Calculated properties

Compound	Space group	System	Theory	Remark	Electron effective mass [m₀]	observed
Cd2ZnSe3	I-4m2	+2% biaxial strain in the (001) plane	DFT (r2SCAN)	-	0.10	-
anatase O$_{2}$Ti	I4$_{1}$/amd	under biaxial strain of +1.6% in the (100) plane	DFT (r2SCAN)	-	0.65	unstrained O2Ti (anatase, I41/amd): electron mass 1 m_e (approximate)
OPb	-	two-dimensional crystal, under an in-plane biaxial strain of +0.5%	GLLB-SC	-	0.42	-
PbTe$_{2}$Zn	P$\bar{4}$m2	-	PBEsol+U	doubtful: the gap is so narrow that the bands may be inverted	0.23	-
Mg2ZrSnS6	R3	-	DFT-PBE	-	0.38	-
ordered InCl$_{0.5}$Br$_{0.5}$	-	two-dimensional crystal, under an in-plane biaxial strain of +3%	WC	-	0.35	-
CaCl$_{2}$H$_{2}$Rb$_{2}$	P4/mmm	-	WC	-	0.87	-
Cu2V2O7	C2/m	-	DFT-PBE	-	1.54	-
Mg$_{3}$PbS$_{2}$Se$_{2}$	Cmmm	-	LDA (VWN)	doubtful	0.31	-
ordered W$_{0.25}$Mo$_{0.75}$Se$_{0.5}$Te$_{1.5}$	Imm2	strained +2.25% in shear between [001] and [100]	DFT-PBE	-	0.80	-
Na$_{3}$O$_{4}$Sb	P$\bar{4}$3n	under biaxial strain of -1% in the (111) plane	DFT (r2SCAN)	-	0.43	-
ordered Mg$_{0.375}$Cd$_{0.375}$Zn$_{0.25}$O	Pmm2	under biaxial strain of -1.5% in the (001) plane	DFT (r2SCAN)	-	0.24	-
ordered CdScIn$_{0.5}$Ga$_{0.5}$O$_{4}$	C2/m	under biaxial strain of -3% in the (010) plane	WC	-	0.25	-
HfO$_{8}$Sn$_{3}$	Pmmm	-	DFT (r2SCAN)	-	0.22	-
NaIO2H2	Cmcm	-	vdW-DF2	-	0.73	-
AgLiP$_{2}$S$_{6}$	C2	under biaxial strain of -0.5% in the (010) plane	PW91	-	1.70	-
ordered Cd$_{0.75}$Zn$_{0.25}$Se	P2$_{1}$	under uniaxial strain of +0.5% in the [001] direction	DFT-PBEsol	-	0.06	-
PbCd2I6	R3m	-	DFT (LDA)	-	0.36	-
BaO$_{6}$PbZr$_{2}$	I4mm	same cell size and shape as BaPbTi$_{2}$O$_{6}$	DFT-PBEsol	-	0.36	-
Al$_{2}$Ga$_{2}$O$_{8}$Si	Cm	-	DFT (LDA)	-	0.37	-
ordered Sc$_{0.5}$Al$_{0.25}$In$_{0.25}$N	Imma	Imma atomic arrangement with 62% mixed pairs	rev-vdW-DF2	-	0.39	-
AlBi2ScO6	R3	-	vdW-DF-C09	-	1.18	-
Bi$_{2}$SeTe$_{2}$	-	two-dimensional crystal, under an in-plane biaxial strain of -0.75%	DFT (LDA)	-	0.09	-
NbO$_{4}$Y	Cmmm	-	DFT-PBE	-	0.82	-
As$_{2}$STe$_{2}$	R3m	same cell size and shape as Sb$_{2}$STe$_{2}$	revPBE+D3(BJ)	-	0.15	-
ordered LiTa$_{0.5}$Nb$_{0.5}$O$_{3}$	R$\bar{3}$	under uniaxial strain of -1.2% in the [0001] direction	DFT (LDA)	-	0.59	-
ordered Sn$_{0.5}$Ge$_{0.5}$Si$_{2}$N$_{4}$	Pm	-	GFN1-xTB (tight binding)	-	1.48	-
As$_{2}$Ga$_{3}$P	Cc	-	DFT-PBEsol	-	0.05	-
In2SbBr	Cm	-	PBE+D3	-	0.22	-
Cs$_{2}$I$_{6}$Pt	Fm$\bar{3}$m	-	DFT-PBEsol	-	0.32	-
HfN$_{4}$SnZn$_{2}$	Pc	under uniaxial strain of +0.75% in the [010] direction	DFT-PBE	-	0.21	-
Al$_{2}$As$_{3}$GaIn$_{3}$P$_{3}$	Cm	under uniaxial strain of -1% in the [001] direction	DFT-PBE	-	0.06	-